First-principles data

AgAlSiTe$_{2}$Se$_{2}$ [C2]
functional: r²SCAN
remark: doubtful
orientationally averaged effective hole mass (harmonic average): 1.003 m_0